Relaxed structures from a DFT study of a Si dangling bond (backed by three O) near the interface of SiO2 on Si(001) (model 4)

They can include metastable forms and reference structures, such as a clean host or a free molecule. Learned potentials proposed many of the starting structures, and made any amorphous part.

A reaction's end (FH6O109Si165, net moment 1 μB), relaxed in HSE06:
281
Lattice="11.5491 0 0 0 11.5491 0 0.6552 -0.0234 34.7783" pbc="T T T"
Si 10.498 0.012 0.251
O 7.784 7.353 0.293
Si 6.17 11.209 0.375
O 9.937 1.499 0.558
Si 6.229 7.718 0.574
Si 1.313 -0.001 0.806
Si 1.326 3.952 0.816
O 6.228 1.191 0.922
Si 10.489 4.201 0.949
O 5.569 6.344 1.115
Si 1.488 7.698 1.092
Si 10.65 7.71 1.101
O 9.712 10.746 1.407
O 5.912 3.769 1.698
Si 1.869 1.952 2.038
Si 9.831 2.266 2.034
Si 6.002 9.551 2.04
Si 5.975 2.196 2.19
Si 1.986 5.721 2.249
Si 1.937 9.698 2.192
Si 5.856 5.293 2.32
Si 9.951 5.907 2.376
Si 9.884 9.451 2.393
Si 3.908 1.885 3.348
Si 4.004 9.601 3.368
Si 7.93 1.949 3.46
Si 7.88 5.722 3.504
Si 7.841 9.514 3.533
Si 0.09 1.923 3.55
Si 3.924 5.633 3.592
Si 0.218 5.751 3.78
Si 0.201 9.634 3.762
Si 3.978 7.672 4.801
Si 3.997 11.523 4.766
Si 7.889 11.525 4.801
Si 3.921 3.707 4.895
Si 7.907 3.815 4.895
Si 7.811 7.62 4.904
Si 0.155 0.049 4.985
Si 0.144 3.777 5
Si 0.196 7.691 5.06
Si 5.931 11.543 6.149
Si 5.913 3.789 6.185
Si 5.874 7.658 6.216
Si 2.073 3.757 6.324
Si 9.765 3.809 6.317
Si 2.149 7.682 6.313
Si 9.743 7.66 6.275
Si 2.13 11.539 6.25
Si 9.746 11.53 6.268
Si 5.91 9.611 7.542
Si 5.931 1.887 7.571
Si 9.75 1.883 7.649
Si 2.107 5.724 7.624
Si 5.893 5.72 7.557
Si 9.765 5.746 7.633
Si 2.112 9.62 7.636
Si 9.753 9.59 7.609
Si 2.104 1.863 7.676
Si 7.815 5.742 8.934
Si 7.817 9.586 8.935
Si 4.042 1.902 8.989
Si 7.823 1.895 8.979
Si 11.693 1.872 8.985
Si 4.021 5.72 8.979
Si 11.708 5.738 8.956
Si 4.038 9.613 8.986
Si 11.694 9.583 8.955
Si 7.832 3.843 10.314
Si 11.697 3.82 10.322
Si 11.706 7.649 10.316
Si 4.027 7.653 10.322
Si 7.826 7.656 10.299
Si 4.032 11.539 10.345
Si 7.821 11.497 10.297
Si 11.67 11.499 10.326
Si 4.032 3.821 10.361
Si 2.066 11.502 11.643
Si 2.074 3.818 11.676
Si 5.958 3.846 11.724
Si 9.757 3.853 11.671
Si 2.088 7.629 11.667
Si 5.94 7.641 11.703
Si 9.76 7.651 11.651
Si 5.952 11.53 11.705
Si 9.726 11.517 11.663
Si 2.039 1.875 12.988
Si 9.689 1.919 12.997
Si 2.089 9.569 12.98
Si 5.911 9.583 13.017
Si 9.759 9.578 12.99
Si 6.012 1.917 13.055
Si 2.09 5.721 13.073
Si 5.968 5.745 13.127
Si 9.767 5.761 13.071
Si 4.02 1.814 14.248
Si 11.609 1.906 14.296
Si 7.839 9.61 14.336
Si 11.71 9.599 14.304
Si 11.695 5.774 14.429
Si 3.983 9.506 14.363
Si 7.887 2.003 14.536
Si 4.016 5.695 14.454
Si 7.894 5.782 14.528
Si 4.04 11.463 15.623
Si 11.698 11.536 15.629
Si 3.97 3.657 15.654
Si 11.601 3.788 15.701
Si 11.7 7.752 15.747
Si 7.911 11.506 15.701
Si 3.976 7.63 15.803
Si 7.825 7.78 15.792
Si 7.993 3.939 16.049
Si 2.011 3.367 16.83
Si 2.102 0.293 16.86
Si 5.965 0.043 16.969
Si 9.774 8.148 17.05
Si 9.838 11.263 17.019
Si 5.906 7.605 17.147
O 6.774 4.002 17.175
Si 2.033 7.712 17.15
O 2.035 1.834 17.406
Si 5.429 3.107 17.392
Si 9.95 3.959 17.391
O 5.95 1.581 17.476
O 9.852 9.711 17.563
H 5.953 6.259 17.769
O 1.982 4.341 18.118
O 2.132 10.891 18.162
O 6.016 10.634 18.286
O 9.851 0.689 18.365
O 9.75 7.199 18.374
Si 1.852 5.882 18.57
O 4.632 3.291 18.793
Si 5.57 9.176 18.844
Si 2.421 9.422 18.769
Si 10.348 5.794 18.938
Si 9.846 2.228 18.983
O 3.981 9.246 19.134
O 0.381 5.994 19.246
H 8.921 11.265 19.495
O 3.104 6.109 19.551
O 8.465 2.368 19.819
O 11.067 2.446 20.036
F 8.33 10.816 20.057
O 1.633 9.455 20.184
Si 4.577 2.798 20.339
O 6.276 8.791 20.253
O 9.641 5.539 20.371
O 6.037 2.27 20.724
O 5.417 6.349 20.711
O 0.912 0.433 20.808
O 3.62 1.574 20.803
Si 3.946 5.71 20.854
O 4.103 4.126 21.125
Si 7.553 2.421 21.151
Si 6.313 7.56 21.302
Si 11.695 1.74 21.355
Si 1.4 10.539 21.372
O 7.822 7.065 21.491
Si 9.289 6.434 21.683
Si 10.385 9.243 21.732
O 7.702 3.832 21.935
O 10.371 7.614 21.885
O 3.097 6.333 22.06
O 2.77 10.927 22.15
Si 3.64 0.761 22.247
O 7.972 1.295 22.233
O 0.989 2.813 22.239
O 10.561 1.146 22.321
O 11.809 9.852 22.305
H 5.003 0.393 22.619
O 9.142 9.824 22.606
O 5.691 7.959 22.738
O 9.325 5.49 23.009
Si 9.261 1.394 23.216
Si 8.442 4.174 23.332
O 3.036 1.76 23.387
Si 1.918 2.911 23.586
Si 2.843 5.972 23.599
O 9.322 2.902 23.816
O 2.56 4.388 23.767
O 1.551 6.843 24.047
Si 8.769 10.253 24.107
Si 5.391 7.538 24.263
O 9.186 0.259 24.352
O 4.192 6.452 24.381
O 7.185 10.152 24.367
O 7.367 4.452 24.505
O 1.067 2.627 24.944
O 6.739 6.927 24.939
O 5.049 8.868 25.122
O 9.561 9.246 25.072
Si 0.922 7.059 25.508
Si 7.246 5.575 25.648
Si 6.129 9.996 25.573
O 11.172 6.111 25.738
O 11.983 8.578 25.836
O 5.213 2.404 25.915
O 5.325 11.36 25.864
H 5.462 3.28 26.224
O 8.652 5.709 26.407
Si 10.5 9.04 26.353
Si 0.94 2.297 26.516
O 2.112 6.561 26.482
Si 5.506 1.108 26.814
O 11.271 1.275 26.776
O 6.145 5.127 26.766
Si 10.066 6.252 26.922
O 6.979 9.534 26.89
O 2.283 1.574 27.029
O 10.443 10.386 27.198
O 9.934 7.827 27.275
O 7.009 1.07 27.397
O 0.714 3.612 27.427
Si 10.667 0.265 27.877
O 2.695 10.683 27.945
Si 2.601 6.58 28.009
O 4.53 1.015 28.122
Si 5.725 5.913 28.131
O 4.133 6.1 28.134
Si 2.947 0.72 28.212
O 10.579 5.438 28.221
O 6.552 7.297 28.247
Si 6.434 8.912 28.277
O 4.864 9.242 28.252
O 9.346 0.957 28.464
O 2.468 8.102 28.51
Si 11.921 4.625 28.636
Si 7.825 1.347 28.75
Si 3.349 9.425 28.71
O 1.633 5.62 28.865
O 7.635 2.906 29.137
O 11.634 11.501 29.122
O 6.175 5.067 29.412
O 7.219 9.52 29.55
O 2.321 1.093 29.676
O 7.277 0.518 30.015
O 11.667 3.895 30.041
Si 6.737 3.761 30.158
O 3.417 9.723 30.277
Si 0.963 0.474 30.358
O 5.446 2.969 30.743
Si 7.308 10.628 30.738
H 7.081 6.873 30.782
O 11.639 1.558 31.166
O 7.655 4.241 31.401
O 1.321 10.805 31.368
Si 11.68 3.142 31.463
O 6.884 7.477 31.498
Si 2.537 9.77 31.609
O 8.665 10.567 31.633
O 6.028 10.538 31.715
O 2.014 8.296 32.044
Si 5.015 2.619 32.269
O 1.461 3.339 32.334
O 4.362 7.119 32.276
O 4.529 1.098 32.356
O 10.463 3.66 32.379
Si 5.916 7.015 32.697
O 3.586 10.259 32.73
Si 4.939 11.131 32.742
O 3.917 3.653 32.822
O 2.217 5.736 32.843
Si 2.874 7.207 32.893
Si 7.193 4.215 32.965
Si 9.214 10.315 33.139
O 6.326 2.869 33.193
O 6.259 5.511 33.182
O 9.55 8.736 33.194
Si 2.462 4.181 33.264
O 10.073 6.127 33.305
O 10.596 11.084 33.559
Si 10.024 4.527 33.68
O 8.457 4.18 33.945
O 6.167 8.033 33.934
Si 9.791 7.478 34.172
O 8.09 10.804 34.206
H 2.744 0.024 34.337
O 5.485 11.097 34.252
O 2.914 7.69 34.425

A reaction's end (FH6O109Si165, net moment 1 μB), relaxed in HSE06:
281
Lattice="11.5491 0 0 0 11.5491 0 0.6552 -0.0234 34.7783" pbc="T T T"
Si 10.498 0.007 0.247
O 7.771 7.352 0.275
Si 6.171 11.206 0.377
O 9.931 1.492 0.55
Si 6.219 7.721 0.576
Si 1.324 3.946 0.812
Si 1.312 11.542 0.803
O 6.228 1.191 0.911
Si 10.487 4.195 0.945
O 5.564 6.344 1.114
Si 1.479 7.691 1.09
Si 10.643 7.703 1.101
O 9.703 10.733 1.39
O 5.908 3.766 1.682
Si 1.869 1.946 2.033
Si 9.828 2.26 2.028
Si 6 9.55 2.042
Si 5.973 2.194 2.183
Si 1.984 5.716 2.244
Si 1.936 9.691 2.187
Si 5.851 5.287 2.316
Si 9.945 5.899 2.371
Si 9.879 9.447 2.39
Si 3.909 1.878 3.343
Si 4.001 9.594 3.366
Si 0.087 1.918 3.543
Si 7.927 1.944 3.454
Si 7.876 5.715 3.499
Si 7.84 9.509 3.532
Si 3.921 5.624 3.589
Si 0.214 5.744 3.773
Si 0.197 9.631 3.754
Si 3.977 7.663 4.796
Si 3.995 11.516 4.762
Si 7.887 11.52 4.796
Si 3.918 3.699 4.891
Si 7.905 3.809 4.891
Si 7.81 7.612 4.899
Si 0.153 0.043 4.978
Si 0.141 3.771 4.995
Si 0.192 7.685 5.052
Si 5.929 11.534 6.143
Si 5.911 3.78 6.178
Si 5.873 7.648 6.21
Si 2.127 11.533 6.244
Si 2.07 3.751 6.319
Si 9.763 3.802 6.313
Si 2.146 7.676 6.304
Si 9.741 7.651 6.271
Si 9.745 11.522 6.261
Si 5.909 9.6 7.533
Si 5.929 1.878 7.562
Si 9.749 1.874 7.642
Si 2.104 5.719 7.615
Si 5.892 5.71 7.55
Si 9.764 5.738 7.63
Si 2.11 9.612 7.627
Si 9.752 9.582 7.603
Si 2.1 1.855 7.668
Si 7.813 5.731 8.93
Si 7.815 9.574 8.929
Si 11.694 9.573 8.949
Si 4.04 1.894 8.978
Si 7.821 1.885 8.971
Si 11.692 1.863 8.979
Si 4.019 5.713 8.97
Si 11.708 5.73 8.953
Si 4.036 9.602 8.975
Si 4.028 3.812 10.35
Si 7.831 3.831 10.308
Si 11.699 3.81 10.318
Si 4.025 7.644 10.315
Si 7.825 7.646 10.296
Si 11.705 7.641 10.315
Si 4.031 11.528 10.332
Si 7.819 11.487 10.288
Si 11.671 11.489 10.318
Si 9.757 7.642 11.647
Si 2.07 11.488 11.63
Si 9.726 11.508 11.65
Si 2.078 3.804 11.67
Si 5.95 3.835 11.71
Si 9.758 3.848 11.66
Si 2.09 7.615 11.662
Si 5.935 7.631 11.695
Si 5.947 11.52 11.692
Si 2.049 1.857 12.979
Si 5.999 1.907 13.041
Si 9.689 1.912 12.978
Si 2.098 9.558 12.97
Si 5.903 9.578 13.008
Si 9.756 9.573 12.984
Si 2.092 5.704 13.067
Si 5.961 5.731 13.114
Si 9.766 5.751 13.069
Si 4.02 1.794 14.26
Si 11.611 1.899 14.274
Si 7.834 9.605 14.331
Si 11.713 9.585 14.29
Si 11.698 5.762 14.426
Si 3.984 9.494 14.37
Si 7.881 2.012 14.512
Si 4.017 5.676 14.453
Si 7.887 5.772 14.518
Si 4.044 11.443 15.647
Si 11.725 11.533 15.602
Si 3.974 3.641 15.663
Si 11.624 3.765 15.689
Si 11.709 7.743 15.737
Si 7.878 11.526 15.68
Si 3.978 7.611 15.801
Si 7.812 7.767 15.775
Si 7.975 3.925 16.031
Si 2.019 3.349 16.841
Si 2.103 0.288 16.875
Si 9.83 11.185 16.899
Si 5.969 0.045 16.995
Si 9.769 8.111 17.007
Si 5.906 7.594 17.146
Si 2.036 7.701 17.15
O 6.785 3.978 17.192
Si 9.95 3.932 17.35
O 2.031 1.821 17.444
Si 5.428 3.099 17.405
O 5.93 1.568 17.546
O 9.825 9.684 17.546
H 5.971 6.267 17.809
O 1.98 4.325 18.135
O 2.077 10.879 18.178
O 9.744 7.169 18.343
O 6.106 10.633 18.316
O 9.919 0.572 18.478
Si 1.845 5.871 18.562
O 4.65 3.316 18.821
Si 5.585 9.18 18.829
Si 2.427 9.416 18.767
Si 10.342 5.772 18.914
Si 9.849 2.274 19.019
O 3.998 9.303 19.124
O 0.37 5.972 19.243
H 9.967 11.463 19.203
O 3.083 6.109 19.562
O 8.452 2.307 19.821
O 11.054 2.456 20.082
O 1.666 9.453 20.209
O 6.294 8.821 20.254
F 10.125 9.897 20.315
Si 4.58 2.822 20.359
O 9.627 5.551 20.356
O 5.393 6.383 20.712
O 0.904 0.443 20.799
O 3.63 1.59 20.828
O 6.04 2.297 20.775
Si 3.929 5.726 20.86
Si 7.56 2.442 21.169
O 4.105 4.146 21.151
Si 6.291 7.588 21.302
Si 11.716 1.749 21.39
Si 1.418 10.555 21.367
O 7.796 7.077 21.497
Si 9.274 6.474 21.64
O 10.315 7.714 21.757
Si 10.354 9.319 21.789
O 7.765 3.862 21.911
O 3.085 6.351 22.068
O 8.001 1.314 22.243
O 2.756 10.96 22.18
Si 3.651 0.783 22.272
O 1.011 2.819 22.262
O 11.788 9.882 22.275
O 10.583 1.141 22.352
H 5.008 0.39 22.64
O 9.112 9.909 22.616
O 5.676 8.001 22.736
O 9.364 5.553 22.981
Si 9.283 1.433 23.241
Si 8.489 4.23 23.314
O 3.061 1.785 23.414
Si 1.937 2.93 23.617
Si 2.84 5.996 23.608
O 9.365 2.953 23.799
O 2.567 4.411 23.787
O 1.538 6.859 24.044
Si 8.757 10.306 24.143
Si 5.387 7.572 24.264
O 9.184 0.309 24.385
O 4.188 6.487 24.383
O 7.179 10.194 24.392
O 7.396 4.498 24.467
O 6.743 6.958 24.918
O 1.072 2.638 24.959
O 9.58 9.274 25.048
O 5.048 8.898 25.128
Si 0.914 7.065 25.511
Si 7.243 5.601 25.63
Si 6.121 10.022 25.601
O 11.156 6.126 25.729
O 11.982 8.587 25.832
O 5.225 2.429 25.918
O 5.321 11.387 25.887
H 5.462 3.308 26.23
Si 10.502 9.056 26.349
O 8.644 5.724 26.401
Si 0.944 2.315 26.537
O 2.102 6.556 26.476
O 6.127 5.139 26.721
Si 5.513 1.14 26.831
O 11.274 1.293 26.791
Si 10.057 6.267 26.921
O 6.981 9.549 26.902
O 2.288 1.595 27.044
O 10.444 10.405 27.182
O 9.92 7.846 27.259
O 7.02 1.101 27.402
O 0.711 3.638 27.43
Si 10.675 0.272 27.888
O 2.724 10.703 27.936
Si 2.6 6.593 28.003
O 4.537 1.054 28.136
Si 5.721 5.911 28.105
O 4.129 6.109 28.113
Si 2.957 0.738 28.226
O 10.576 5.462 28.219
O 6.557 7.289 28.202
Si 6.443 8.901 28.288
O 4.875 9.241 28.266
O 9.351 0.947 28.479
O 2.469 8.121 28.478
Si 11.917 4.646 28.645
Si 3.355 9.437 28.709
Si 7.831 1.344 28.768
O 1.627 5.644 28.867
O 11.652 11.49 29.117
O 7.668 2.898 29.175
O 6.165 5.029 29.353
O 7.239 9.499 29.554
O 2.323 1.099 29.686
O 7.263 0.496 30.007
O 11.66 3.911 30.042
Si 6.732 3.764 30.157
O 3.399 9.728 30.273
Si 0.963 0.477 30.365
O 5.447 2.963 30.732
Si 7.311 10.611 30.743
H 7.351 6.759 31.023
O 11.624 1.567 31.143
O 7.625 4.298 31.397
O 1.319 10.813 31.377
Si 11.67 3.148 31.464
O 6.843 7.438 31.468
Si 2.529 9.768 31.614
O 8.67 10.566 31.629
O 6.026 10.51 31.71
O 2.002 8.293 32.034
O 4.541 1.083 32.334
Si 5.013 2.608 32.258
O 1.453 3.333 32.328
O 4.352 7.134 32.268
O 10.448 3.664 32.37
Si 5.9 7.014 32.705
O 3.586 10.25 32.727
Si 4.943 11.118 32.741
O 3.908 3.634 32.807
O 2.221 5.726 32.819
Si 2.863 7.202 32.887
Si 7.178 4.224 32.97
Si 9.216 10.312 33.14
O 6.327 2.866 33.175
O 6.239 5.513 33.202
O 9.548 8.731 33.183
Si 2.459 4.174 33.261
O 10.059 6.126 33.294
O 10.599 11.082 33.55
Si 10.018 4.528 33.681
O 8.449 4.18 33.937
O 6.145 8.036 33.939
Si 9.787 7.477 34.172
O 8.086 10.8 34.197
O 5.487 11.093 34.247
H 2.736 0.018 34.33
O 2.897 7.681 34.416
